DFT results

Crystal & Symmetry & Case & Theory & Remark & Result & experimental value \\
\hline
NaNpCO5 & Pmn21 & (100) slab, film 7.3 angstroms in thickness & HISS & - & electron affinity χ 2.85 eV & - \\
Pt3NiAl5 & P3m1 & (11-20) surface, 4.1 Å film & r2SCAN & - & computed Eg 0.00 eV & - \\
SrCa5Zn4 & P4/mmm & (110) surface, 10.4 Å film & r2SCAN & - & E_surf 0.61 J/m^2 & - \\
Ca2YAu3 & Cmmm & (010) slab, film 22.8 angstroms in thickness & PBEsol & - & electron work function 3.01 eV & - \\
In3GaAl2P6 & Cm & - & HSE06 & - & computed widest DOS gap near the Fermi level EF 2.124 eV; computed energy of the lowest unoccupied state relative to the highest occupied state 2.124 eV & - \\
SrPdSi & P213 & - & HSE06 & - & DOS within ~0.4 eV of EF 0.231 states/eV per atom & - \\
Y2C3N6 & C2/m & Se_N (site 3 of 3), on 1 of 18 sublattice sites & HSE06 & - & computed widest DOS gap near the Fermi level EF 1.810 eV; computed energy of the lowest unoccupied state relative to the highest occupied state 1.810 eV; net μ_spin per cell 1 μB; largest local magnetic moment (spin contribution) 0.122 μB & - \\
Ni3AlAg2Cu9 & Cm & - & HISS & - & net magnetic moment μ 0.18 μ_B/atom & - \\
ilmenite-type ZnSnO3 & R-3 & Hf_Zn, on 1 of 8 sublattice sites & r2SCAN & doubtful: two programs disagree under PBEsol & substitution energy E_sub -3.51 eV & - \\
AgAsO3 & C2/m & - & HISS & - & computed lowest direct bandgap 2.688 eV & - \\
TiCu2Ga & Fm-3m & (110) slab, film 6.3 angstroms in thickness & r2SCAN & - & E_surf 1.78 J/m^2 & - \\
shandite-type Pd3Pb2Se2 & - & neutral Pb_i, 28-atom supercell, elemental reference states & r2SCAN & - & formation enthalpy 1.99 eV & - \\
Sr4Pd3Au5Sn2Ge6 & Fmm2 & - & SG4 & doubtful: it includes the strain energy of another functional's geometry & formation enthalpy -0.61 eV/atom & - \\
CdSbO3 & R3 & neutral V_Cd (site 2 of 2), calculated in a cell of 30 atoms & HSEsol & doubtful & net μ_spin per cell 0.222 μB; largest local magnetic moment (spin contribution) 0.133 μB & - \\
Ag2CdGeSe3Te & Cm & (010) surface, 12.6 Å film & r2SCAN & - & electron affinity χ 4.67 eV & - \\
lithium niobite (LiNbO2) & - & Co_Nb, doped with 12.5% cobalt & r2SCAN+rVV10 & - & computed energy of the lowest unoccupied state relative to the highest occupied state 0.199 eV & - \\
TaMn2Ge & Fm-3m & (110) slab, film 10.4 angstroms in thickness & LDA & doubtful: it includes the strain energy of another functional's geometry & E_surf 2.56 J/m^2 & - \\
Mg3Pt2Au & P4/mmm & neutral V_Au, calculated in a cell of 54 atoms & rev-vdW-DF2 & doubtful & DOS within ~0.4 eV of EF 0.258 states/eV per atom & - \\
Ag2TcI6 & R-3 & neutral Li_i, calculated in a cell of 36 atoms & r2SCAN+rVV10 & - & DOS within ~0.4 eV of EF 0.780 states/eV per atom & - \\
CdCN2 & R-3m & Mo_Cd, on 1 of 8 sublattice sites & r2SCAN & - & cell length a 3.514 Å; lattice parameter c 14.60 Å; average bond length at the dopant site (6 nearest neighbors) 2.205 Å; ΔV_atom/V_atom -1.501 % & - \\
Co7Ga3 & C2/m & (110) slab, film 7.6 angstroms in thickness & SevenNet-l3i5 (machine-learned potential) & - & E_surf 1.99 J/m^2 & - \\
W2V2S7Se & P3m1 & - & r2SCAN+D3(BJ) & - & DOS within ~0.4 eV of EF 0.145 states/eV per atom; spin polarisation of the electronic states near the Fermi level -48.10 %; largest local magnetic moment (spin contribution) 0.940 μB & - \\
FeCo2Ni5 & Cmmm & - & LDA & doubtful: it includes the strain energy of another functional's geometry & formation enthalpy 0.03 eV/atom & - \\
Hf5GaSb3 & P63/mcm & - & r2SCAN & - & cell length a 8.584 Å; lattice parameter c 5.760 Å & a = 8.475, c = 5.719 Å (hexagonal) \\
Ba2YAuO6 & Fm-3m & N_O, on 1 of 24 sublattice sites & r2SCAN & - & cell length a 8.401 Å; average bond length at the dopant site (2 nearest neighbors) 2.123 Å; ΔV_atom/V_atom 0.460 % & - \\
Sc8FeCu2 & C2/m & (110) surface, 4.5 Å film & LDA & - & electron work function 3.05 eV & - \\
MgCu2SiSe4 & Pmn21 & W substituting for Si, 1 in 4 & PBEsol & - & substitution energy E_sub 2.59 eV & - \\
Ni3Al & Pmmn & (001) slab, film 8.6 angstroms in thickness & HSEsol & - & DOS within ~0.2 eV of EF 0.437 states/eV per atom & - \\
Ba2Zn3In2 & C2/m & - & HSE06 & - & DOS within ~0.4 eV of EF 0.600 states/eV per atom & - \\
AlAsO4 & Cmmm & - & MACE-MPA-0 (machine-learned potential) & without LO-TO splitting & highest Γ-point phonon frequency 795 cm⁻¹ & - \\
Te4O4Se3S & Cm & - & SCAN0 & - & computed Eg 2.96 eV & - \\
Sc2CuS & Cmcm & (001) surface, 11.2 Å film & r2SCAN+D3(BJ)-ATM & - & electron work function 3.25 eV & - \\